First-principles data

ωB97M-V/SMD//B3LYP-D4 gives the third transition state (TS3) in the mechanism by which H3PO4 breaks the Si–O bond of SiF3-OSiF3 (a cluster representing SiO2) in water (3 further explicit waters, etchant at 1 mol/L, associative path; at this point: Si-O breaks and 2 H transfers) a Wiberg bond index of the Si–O bond to the leaving group of 0.05, an intrinsic atomic orbital partial charge on the central silicon atom of 2.03 e and a partial charge on the leaving oxygen from intrinsic atomic orbital analysis of -0.92 e.
DD-PBE0 on HSE06 geometries gives a defect pair of a Sc dopant on an Al site and a B dopant on an Al site in wurtzite AlN (P6_3mc, no. 186) (charge -1, spin 1/2, about C1 symmetry, nucleus: N with 4 Al at 1.89 to 1.94 Å and 1 Sc at 2.86 Å, 2.86 Å from the atom with the most spin) an a_iso(¹⁴N) of 22.8 MHz, a dipolar hyperfine coupling T of ¹⁴N (A∥ = A_iso + 2T) of 1.08 MHz, a ¹⁴N nuclear quadrupole coupling constant of 0.56 MHz and a N↑ − N↓ in the atom's Voronoi cell of 0.042 electrons.
PBEsol on r2SCAN+rVV10 geometries predicts that a free-standing (101) film of 6 cation layers cut from rutile (P42/mnm) TiO2 (2×1 cell, with 1 × (O replaced by 2 Cl) on each face per 50 Å² cell) (remark: not checked against measurements; these methods wrongly put other TiO2 phases below rutile) has an excess energy over bulk rutile (P42/mnm) and free HCl and H2O at 0 K of 180.0 meV per cation.
ωB97X-D3(BJ) gives the transition state of the gas-phase abstraction Al(N(CH3)2)3 + H → Al(CH3NCH2)(N(CH3)2)2 + H2 (doublet PES) a magnitude of the imaginary vibrational frequency of 1114 cm^-1, a Hirshfeld fragment charge (first reactant) of 0.07 e and a net unpaired spin population on the atoms from the first reactant of 0.49.
DFT (PBEsol) predicts that Sn diffusion along the symmetrical [1-10] tilt boundary (Σ = 3, (111) boundary plane) in body-centred cubic Mo (remark: the same calculation in r2SCAN missed its lab check) has an Em(Sn_Mo–V_Mo) along [1-10] of 0.95 eV, an Em(Sn_Mo–V_Mo) along [11-2] of 0.95 eV, an Em(Sn_i) along [1-10], interstitial or interstitialcy of 1.94 eV and an Em(Sn_i) along [11-2], interstitial or interstitialcy of 1.94 eV.
DFT (PBEsol) gives the band of the bend of OH bonded to Si (the higher in wavenumber of 2 such; one mode per cell) at the reacting site after the step O-Ru(C5H5)* + H2O + H2O → O-Ru(OH)* + CpH + H2O (earlier: RuCp2 binds at O-H and loses Cp as CpH) on (101) surface of α-cristobalite SiO2 with 4.9 Q³ silanols/nm² (computational cell 1.6 nm² in area) (remark: not checked against measurements; the product may have lower forms) an IR intensity per cell with the field normal to the surface of 13 km/mol.
r2SCAN+rVV10 gives MgO:Be (rock salt, 4 Be_Mg in 16 f.u.) (one SQS, (111)-oriented film, in-plane lattice fixed to that of TiN, space group P1, pseudocubic a ≤ b ≤ c) (remark: not checked against measurements; for one orientation of the dopants; the film keeps a shear from its dopants' order) a lattice constant a of 4.181 Å, a lattice parameter b of 4.193 Å and a c-axis lattice constant of 4.215 Å.
PBEsol on r2SCAN geometries gives F on O's site (1.4 Å outside the electrode's outer plane that the polarization points away from; nearest its centre are F at 0.0 Å, Ti at 2.2 Å and Ti at 2.2 Å) in a stack of orthorhombic Hf0.5Zr0.5O2 thin film between (111)-oriented TiN electrodes (remark: atoms' shifts narrowly missed their lab check; one small model of the interface; atoms move off their sites; the stack's own moments are left out) an O 1s ΔBE due to the defect (initial state, single atom, r = 2.7 Å from the defect centre) of 0.06 eV, a Ti 2p ΔBE due to the defect (initial state, single atom, r = 2.8 Å from the defect centre) of -0.01 eV, a N 1s ΔBE due to the defect (initial state, single atom, r = 2.8 Å from the defect centre) of 0.06 eV, an O 1s ΔBE due to the defect (initial state, single atom, r = 2.9 Å from the defect centre) of 0.01 eV, an O 1s ΔBE due to the defect (initial state, single atom, r = 3.0 Å from the defect centre) of 0.04 eV and an O 1s ΔBE due to the defect (initial state, single atom, r = 3.1 Å from the defect centre) of 0.05 eV.
optB86b-vdW on r2SCAN geometries predicts that Si migration by the vacancy mechanism in Ni2Al3 (P-3m1) (on Al's site, paired with a vacancy of Al) (remark: the same calculation in r2SCAN missed its lab check) has an extrinsic diffusion activation energy (fixed vacancy concentration) of 0.85 eV.
harmonic transition-state theory on RPBE//rev-vdW-DF2 predicts that the reaction Ir(cod)(Cp)* + O* → Ir(cod)* + cyclo[CH(O)CHCHCHCH]* on Ir(211) (cod: 1,5-cyclooctadiene) (remark: the saddle is only one stage's, and another may be higher; the barrier may be far too high, as the path may not begin at the reactant's lowest pose; DFT didn't follow the whole path) has a log10 of the reverse rate coefficient in s⁻¹ per surface site at 300 °C, for unit coverages of the reacting species of -21.7.
rev-vdW-DF2 gives solid Ga(C5H7O3)3 (C5H7O3 has SMILES COC(=O)C=C(C)[O-]) (molecular crystal, space group P-1, 2 formula units per primitive cell, hypothetical packing copied from the Al analogue) (remark: this method missed its lab check on differences between like compounds; probably too high, as the crystal has no thermal expansion or disorder; a very soft mode may overstate the entropy and pressure) an entropy of sublimation at 298 K and 1 bar of 294 J/(mol K).
r2SCAN meta-GGA predicts that C on O's site with added H near the interface of amorphous Al2O3 on bixbyite In2O3(001) (2.5 Å into the bixbyite In2O3 from interface 1) (remark: one site in one model; a metastable level in HSE06; the passivant doesn't stay bonded at the defect; includes a wider rearrangement of the stack; its depth differs with its charge; the same calculation in HSE06 missed its lab check) has a +4/+3 transition level above the VBM of bixbyite In2O3 of 0.55 eV.
optB86b-vdW gives a bilayer of PtSSe (S-Pt-Se from the bottom) on PtSSe (Se-Pt-S from the bottom) sliding from AcB CbA to AcB AcB stacking (anion positions in capital letters, lowest atomic plane first) (remark: not checked against measurements; sensitive to the choice of valence shells) an interlayer binding energy (in AcB AcB stacking) of 28.65 meV/Å², a sliding barrier (out of AcB AcB stacking) of 85.90 meV per unit cell, a sliding barrier per area (out of AcB AcB stacking) of 7.549 meV/Å², a sliding barrier (out of AcB CbA stacking) of 5.11 meV per unit cell and a peak interlayer shear stress (out of AcB AcB stacking) of 1658 MPa.
LDA on r2SCAN+rVV10 geometries predicts that an MFM capacitor at V = 0 (film: Pca21 ZrO2 (001), both electrodes: Mo (110)) (8 cation planes thick, bcc Mo strained to fit the film, abrupt single-domain model, polarization counted from cubic fluorite, with 1 O added for each outermost cation at its top interface) (remark: not checked against measurements; such voltages were far off in lab checks, mostly with the wrong sign) has a Vbi at D = 0 (top electron barrier minus bottom) of 0.14 V.
LAK on r2SCAN geometries predicts that the F-43m InSb host with yttrium incorporated at 3.12% of the indium lattice positions (4.5×10²⁰ cm⁻³) (ordered doping with neutral centers, lattice parameters constrained to undoped r2SCAN+rVV10 values, excluding spin-orbit coupling) (remark: not checked against measurements) has a number of delocalized host-band carriers per dopant atom of 0.00.
r2SCAN+rVV10 on rev-vdW-DF2 geometries predicts that an ordered monolayer of the phosphonic acid C11H26NO3P (R-PO(OH)2 → RPO3H* + ½ H2, R = 11-aminoundecyl) on bare (110)-oriented RuAl surface (remark: this kind of calculation missed its lab check; r2SCAN+rVV10's magnetism here may be an artefact) has an optimal packing density in terms of energy per molecule, comparing 3.19 and 3.99 of 3.19 molecules/nm².
harmonic transition-state theory on optB88-vdW//rev-vdW-DF2 predicts that the reaction AlCl3* → AlCl2* + Cl* on Al/Ir-terminated IrAl(110) precovered with 15.6 Ir per nm² (1.02 nm² cell) (remark: the same calculation in rev-vdW-DF2 missed its lab check on clean surfaces' barriers; an adsorbed state may be short-lived; may be too fast, as any rise to the separated fragments isn't counted) has a 200 °C forward rate constant, log10(k/s⁻¹) of 10.3, a 300 °C forward rate constant, log10(k/s⁻¹) of 10.7 and a 400 °C forward rate constant, log10(k/s⁻¹) of 11.0.
r2SCAN meta-GGA gives Ar(i) diffusion in hexagonal titanium silicide (Ti5Si3) (P6_3/mcm, no. 193) (transition state (highest barrier) for 3D diffusion, Ar surrounded by 5 Ti and 2 Si, host Ti/Si off their lattice positions) a minimum Ar-Ti distance of 2.28 Å, a minimum Ar-Si distance of 2.52 Å, an Ar–vacancy distance (vacancy on the nearest ideal Si site) of 1.11 Å, a separation between the argon atom and the closest vacant titanium lattice site of 1.6 Å and an Ar jump distance of 4.59 Å.
HSE06 on r2SCAN geometries predicts that a Zn atom (bonded to 4 O; 3.81 Å from the defect) at an O vacancy holding one H (charge +1; as H on metal; the missing O was bonded to 1 In and 3 Zn; nearest metals In at 1.8 Å, Zn at 2.1 Å, Zn at 2.2 Å, Zn at 2.2 Å and In at 3.3 Å) in amorphous In-Zn oxide (In:Zn = 1:3) (remark: such values missed their lab check; a learned potential made the glass) has a ⁶⁷Zn quadrupole coupling constant (C_Q) of -16.2 MHz.
r2SCAN+rVV10 gives an unsupported 8-cation-layer (101) slab cleaved from ferroelectric o-HfO2 (Pca21) (c-axis polarization, substitution of 2 Cl for one O on both sides of the slab (1 per side, cell area 36 Å²)) (remark: not checked against measurements; the bare film is only metastable; it may have no barrier to the lower form; only metastable) a ΔIP vs. bare film (bulk VBM reference, mean of both surfaces) of 2.05 eV.
r2SCAN+rVV10 predicts that the band of the O-H stretch of hydrogen-bonded OH bonded to two Zr (one mode per cell) at the reacting site before the step O-H* + O-HfCl3* → (O)2HfCl2* + HCl (earlier: HfCl4 binds at O-H and loses Cl as HCl) on hydroxylated m-ZrO2(-111) (4.5 μ-OH per nm²) (computational cell 1.3 nm² in area) (remark: such values missed their lab check in r2SCAN+rVV10) has a harmonic frequency of 3635 cm^-1 and a ν̃_harm with H replaced by ²H of 2646 cm^-1.
TASK on r2SCAN geometries gives Si3Ge (space group P-4m2) with 4.17% of the Si atoms replaced by Tl (1.5×10²¹ cm⁻³) (chemically ordered alloy, supercell of neutral dopants, mm2 dopant site with 2 Si and 2 Ge nearest neighbors, lattice constants from undoped r2SCAN, SOC not included) (remark: not checked against measurements; another form is close in energy, and other methods may prefer it) a depth of EF below the valence-band edge for rigid undoped-host bands with the same hole count of 0.479 eV and a N(EF) of the undoped host with rigid bands at the same hole concentration of 5.3e+21 per eV per cm³.
PBEsol on HSE06 geometries predicts that a Si dangling bond (backed by three Si, a centre of the Pb family) with added F (charge 0; 0.1 Å into the Si from the interface; nearest its centre are F at 0.8 Å, Si at 0.8 Å and Si at 2.6 Å) in a stack of SiO2 layer on the (110) surface of silicon (remark: atoms' shifts narrowly missed their lab check; one small model of the interface) has a Si 2p ΔBE due to the defect (initial state, single atom, r = 0.8 Å from the defect centre) of 0.83 eV, a Si 2p ΔBE due to the defect (initial state, single atom, r = 2.6 Å from the defect centre) of -0.04 eV, a defect-induced Si 2p BE shift without final-state effects (mean of 2 atoms 2.7 Å from the defect center) of -0.01 eV, an O 1s ΔBE due to the defect (initial state, single atom, r = 2.9 Å from the defect centre) of -0.04 eV, an O 1s ΔBE due to the defect (initial state, single atom, r = 3.1 Å from the defect centre) of -0.07 eV and an O 1s ΔBE due to the defect (initial state, single atom, r = 3.2 Å from the defect centre) of -0.10 eV.
r2SCAN+rVV10 predicts that a free-standing (-111) slab of monoclinic (P21/c) ZrO2 with 6 cation layers (bare surfaces, 1 Sn at Zr sites per 44 Å² cell, dopants in the surface cation layer) (remark: not checked against measurements) has a mean Sn ECoN of 5.9, a mean tin bond length ⟨d⟩ of 2.101 Å, an avg. Sn partial charge (Bader) of 2.49 e and an average change in the vectors between bonded atoms far from any dopant of 0.00 Å.
transition-state theory with Eckart tunneling on PW6B95-D3(BJ)//ωB97X-D3(BJ) gives the reaction of GeH2I2 with HI to form GeHI3 and H2 in the gas phase (remark: the same calculation in ωB97M-V missed its lab check on rates) a log10 of the high-pressure-limit rate constant (cm³ molecule⁻¹ s⁻¹) at 100 °C of -34.2, a log10 of the high-pressure-limit rate constant (cm³ molecule⁻¹ s⁻¹) at 200 °C of -29.7, a log10 of the high-pressure-limit rate constant (cm³ molecule⁻¹ s⁻¹) at 300 °C of -26.8 and a log10 of the high-pressure-limit rate constant (cm³ molecule⁻¹ s⁻¹) at 400 °C of -24.7.
PBEsol on r2SCAN geometries gives Y on Hf's site (3.0 Å into the monoclinic HfO2(010) from the electrode's outer plane; nearest its centre are Y at 0.0 Å, O at 2.2 Å and O at 2.2 Å) in a stack of m-HfO2(010) between two Mo(110) contacts (5.6 extra O/nm²) (remark: atoms' shifts narrowly missed their lab check; one small model of the interface; atoms move off their sites) a defect-induced chemical shift of the hafnium 4f binding energy (initial state, one atom, highest value among 3 environments at 3.5 Å from the defect centre) of 0.04 eV, an O 1s ΔBE due to the defect (initial state, single atom, r = 3.5 Å from the defect centre) of -0.12 eV and a Mo 3d ΔBE due to the defect (initial state, single atom, r = 3.6 Å from the defect centre) of -0.20 eV.
r2SCAN on HSE06 geometries predicts that a defect pair of an Y dopant on a Ge site and a F dopant on an O site in α-quartz GeO2 (P3_121, no. 152) (charge -1, spin 1/2, about C1 symmetry, nucleus: O with 1 Ge at 1.69 Å and 1 Y at 2.09 Å, 3.38 Å from the atom with the most spin) (remark: this charge is never the stable one) has a ¹⁷O nuclear quadrupole coupling e²Qq/h of -6.27 MHz and a N↑ − N↓ in the atom's Voronoi cell of 0.022 electrons.
HSE06 on r2SCAN geometries predicts that an O atom (bonded to 3 In and 1 Zn; 2.69 Å from the defect) at an O vacancy with one H 2.8 Å away (charge -1; as H on metal; the missing O was bonded to 3 In; the metals nearest to the vacant site are In at 1.4 Å, Zn at 2.0 Å, Zn at 2.4 Å, In at 2.5 Å and Zn at 3.2 Å) in amorphous InZnO_x (In/Zn = 2/1) (remark: such values missed their lab check; a learned potential made the glass; the structure isn't a minimum in HSE06; it may ionize in a larger cell; metals trap two of the electrons, and in HSE06 such forms are almost never as stable as charge +1; the sign means little, as η is near 1) has a ¹⁷O C_Q of -3.19 MHz.
DFT (PBEsol) predicts that the band of the antisymmetric deformation of CH3 bonded to Si (6 modes per cell) at the reacting site after the step N-H* + SiMe3(NMe2) → N-SiMe3* + HNMe2 on Si3N4 (amorphous, surface NH2: 4.3 nm⁻², surface NH: 4.3 nm⁻²) (computational cell 1.2 nm² in area) (remark: not checked against measurements; one small patch, and a learned potential made the glass; the product may have lower forms; rough, from few k-points) has an infrared band strength per cell, summed over the two in-plane axes of 17 km/mol.
HSE06 hybrid DFT gives N on Ge's site with added H near the interface of pseudomorphic Si0.5Ge0.5 on Si(001) (Si0.5Ge0.5 side of interface 1, d = 3.1 Å) (remark: one site in one model; not checked against measurements) a binding energy of H relative to a free H atom (positive if bound), charge state -1 before and after binding of 2.42 eV and an Eb vs. free H atom (EF = Ec of Si0.5Ge0.5, > 0 if bound) of 2.42 eV.
optB86b-vdW on r2SCAN geometries gives vacancy-mediated Mn diffusion in orthorhombic nickel silicide (Ni2Si) (Pnma, no. 62) (Ni-site species + V_Ni pair, cell setting b < a < c, chemical-potential range cut off by elemental precipitation or spontaneous vacancies, stability against other compounds not imposed) (remark: the same calculation in r2SCAN missed its lab check; diffusion in real samples may be far faster) an activation energy for diffusion including vacancy formation in the nickel-rich limit of 2.38 eV and an activation energy for diffusion including vacancy formation in the silicon-rich limit of 1.57 eV.
LAK on r2SCAN geometries predicts that the F-43m phase of SiGe with Mn-for-Si substitution at 6.25% of the Si positions (doping level 1.5×10²¹ cm⁻³) (ordered alloy, neutral dopants in a periodic supercell, undoped r2SCAN lattice parameters, without SOC) (remark: not checked against measurements; its carriers are neither clearly free nor bound; the valence band edge is ill-defined) has a shift of the lowest majority-spin VBM-derived level upon doping of -0.567 eV, a majority-spin spectral weight of the lowest VBM sublevel of 43 %, an energy of the second-lowest majority-spin VBM-derived level relative to the undoped VBM of 0.886 eV and a spectral weight of the second-lowest-energy component of the split valence band maximum in the majority-spin channel of 52 %.